DFT results

hafnon (hafnium silicate), As interstitial defect (As_{i}), each chemical potential set to the energy per atom of the pure element
functional: r²SCAN with HSE06 band edges
remark: a lower state may be missing; not checked against measurements
formation energy for EF in the middle of the band gap: 8.42 eV
most stable charge state with the Fermi level at midgap: 1 e

MgZnO2 (space group Pmc21), In on Mg's site, an ordered alloy, with the pure elements as reservoirs
functional: HSE06 hybrid DFT
remark: a lower state may be missing; not checked against measurements
formation energy for EF in the middle of the band gap: 2.12 eV
most stable charge state with the Fermi level at midgap: 1 e
defect formation energy at the valence band maximum (q = +1): 0.19 eV